Calculated properties

Compound & Case & Method & Remark & Result \\
\hline
amorphous HfO2 with 6.7 OH per nm² & tris(methylcyclopentadienyl)yttrium adsorbed on a full inhibitor layer of aniline (bound by aniline + OH* → C6H6N* + H2O; 4.2 per nm²), less one molecule per cell,, 1.19 nm² cell & r2SCAN+rVV10 & one patch of a glass that a learned potential made & shortest distance from the molecule's Y to an inhibitor's C 3.35 Å; height of the precursor's Y above the undisturbed layer's top heavy atom 1.2 Å; net Bader charge of the adsorbed molecule -0.01 e \\
amorphous SiO2 with 4.1 OH per nm² & reaction Mo(CO)6 → Mo(CO)5* + CO at a full inhibitor layer of octylphosphonic acid (bound by OctPO3H2 + OH* → PC8H18O3* + H2O; 4.1 per nm²), 1.45 nm² cell, gas at 10 Pa & transition-state theory on ωB97M-V//r2SCAN+rVV10 & not checked against measurements; from a constrained structure, not a true saddle; one patch of a glass that a learned potential made; the final products' energy is unknown; the slab has a lower form; with estimated vibrations & log10 of the net rate per site in s⁻¹, ignoring competing reactions (150 °C) -65.5; log10 of the net rate per site in s⁻¹, ignoring competing reactions (250 °C) -53.1; log10 of the net rate per site in s⁻¹, ignoring competing reactions (350 °C) -44.6 \\
hydroxylated hexagonal La2O3(0001), with 10.0 OH per nm² & reaction Hf(NMe2)4 → Hf(NMe2)3* + NMe2* (Hf(NMe2)4 = tetrakis(dimethylamido)hafnium), 1.20 nm² cell & r2SCAN+rVV10 & the slab has a lower form; the surface has many forms, and lower ones may exist & Bader charge of the reacting La atom at the transition state 2.12 e; Bader charge of the reacting O atom at the transition state -1.33 e; Bader charge of the reacting Hf atom at the transition state 2.56 e; Bader charge of the reacting N atom at the transition state -1.19 e \\
bare W(110) slab & reaction Y(MeCp)3 → C18H20Y* + H* (by C-H scission; Y(MeCp)3 = tris(methylcyclopentadienyl)yttrium) at a full inhibitor layer of (dimethylamino)trimethylsilane (bound by SiMe3(NMe2) → SiC5H14N* + ½ H2; 2.0 per nm²), less one molecule per cell,, 1.48 nm² cell & r2SCAN+rVV10 & not checked against measurements & transition-state energy (relative to the separated reactants) -1.48 eV; activation barrier (from the adsorbed state) 1.12 eV; shift of the transition-state energy by the inhibitor (inhibited less uninhibited surface, each at its best site) 2.30 eV; reaction energy (from the separated reactants to the adsorbed products) -2.74 eV \\
bare TiN(100) surface & reaction [C6H5N]H* + WOCl4 → [C6H5N]WOCl3* + HCl at a full inhibitor layer of aniline (bound by aniline → C6H6N* + ½ H2; 4.5 per nm²), less one molecule per cell,, 1.78 nm² cell & optB88-vdW//r2SCAN+rVV10 & not checked against measurements & reaction energy (from the separated reactants to the separated products) -2.40 eV \\
Ru(0001) surface covered by disordered RuO$_{2}$ with 3.8 OH/nm² (Ru native-oxide model) & reaction Ru(chd)(CO)3 → Ru(chd)(CO)2* + CO (Ru(chd)(CO)3 = tricarbonyl(1,3-cyclohexadiene)ruthenium), 1.57 nm² cell & optB88-vdW//r2SCAN+rVV10 & r2SCAN+rVV10 missed its lab check on barriers; a structure isn't fully relaxed; its electronic state is in doubt; one patch of a glass that a learned potential made; other bonds change too & transition-state energy (relative to the separated reactants) -0.18 eV; largest barrier from a minimum on the path itself 1.15 eV \\
bare Rh(111) slab & reaction Ru(tmm)(CO)3 → C7H5O3Ru* + H* (by C-H scission; Ru(tmm)(CO)3 = tricarbonyl(trimethylenemethane)ruthenium) at a full inhibitor layer of (dimethylamino)trimethylsilane (bound by SiMe3(NMe2) → SiC5H14N* + ½ H2; 2.0 per nm²), less one molecule per cell,, 0.99 nm² cell & r2SCAN+rVV10 & not checked against measurements; crowded by its periodic images; r2SCAN+rVV10's magnetism here may be an artefact & activation barrier (from the adsorbed state) 0.57 eV \\
bare Cu(111) slab & reaction C4H7O2* + H2O → nPrCOOH + OH* at a full inhibitor layer of butanoic acid (bound by nPrCOOH → C4H7O2* + ½ H2; 6.1 per nm²), 1.48 nm² cell & RPBE//r2SCAN+rVV10 & r2SCAN+rVV10 missed its lab check on layers' densities and losses; a higher saddle may lie on the way; a lower path may exist & transition-state energy (relative to the separated reactants) 0.99 eV \\
pristine NiSi(010) in the Pnma setting, where b is the smallest lattice parameter & tetrakis(dimethylamido)hafnium adsorbed on a full inhibitor layer of butanethiol (bound by BuSH → C4H9S* + H*; 4.4 per nm²), less one molecule per cell,, 1.13 nm² cell, gas at 10 Pa & transition-state theory on rev-vdW-DF2//r2SCAN+rVV10 & not checked against measurements; crowded by its periodic images; the reference layer relaxed to a lower form; the slab has a lower form; with estimated vibrations & log10 of the equilibrium fractional coverage by the intact molecule, ignoring reactions (250 °C) -10.6 \\
Si(100)-(2×1), with one H on each dimer atom, carrying the product of Ru(chd)(CO)3 → Ru(chd)(CO)2* + CO & reaction RuH(chd)(CO)2* + H2 → RuH(chd)(CO)(H2)* + CO, 1.18 nm² cell, gas at 10 Pa & transition-state theory on optB88-vdW//r2SCAN+rVV10 & not checked against measurements; an unconfirmed saddle; other bonds change too; the saddle may be that of another motion; with estimated vibrations & log10 of the net rate per site in s⁻¹, ignoring competing reactions (150 °C) -19.0; log10 of the net rate per site in s⁻¹, ignoring competing reactions (250 °C) -14.9; log10 of the net rate per site in s⁻¹, ignoring competing reactions (350 °C) -12.1; log10 of the net rate per site in s⁻¹, ignoring competing reactions (450 °C) -10.1 \\
bare Mo(110) slab & reaction MoF6 → MoF4* + F* + F* at a full inhibitor layer of acetic acid (bound by AcOH → C2H3O* + O* + ½ H2; 3.9 per nm²), less one molecule per cell,, 1.54 nm² cell & rev-vdW-DF2//r2SCAN+rVV10 & not checked against measurements; from a constrained structure, not a true saddle; other bonds change too & transition-state energy (relative to the separated reactants) -1.48 eV \\
hydroxylated monoclinic ZrO2(-111), with 4.5 bridging OH per nm², carrying the product of O-H* + Ru(EtCp)(dmpd) → O-Ru(EtCp)* + Hdmpd & reaction Ru(EtCp)* + H2 → RuH(EtCp)* + H* (with that H on an atom that held the fragment), 1.33 nm² cell, gas at 10 Pa & transition-state theory on rev-vdW-DF2//r2SCAN+rVV10 & not checked against measurements; a barrierless path may exist; includes a rearrangement of the surface; the adsorbed and transition states count from slightly different forms of the surface; the reference surface relaxed to a lower form; the surface rearranged as it relaxed; with estimated vibrations & Arrhenius activation energy of the reaction from the adsorbed state (250 °C) 0.31 eV; log10 of the rate constant of the reaction from the adsorbed state in s⁻¹ (250 °C) 9.0; log10 of the forward rate per site in s⁻¹, ignoring the reverse reaction (250 °C) -1.0 \\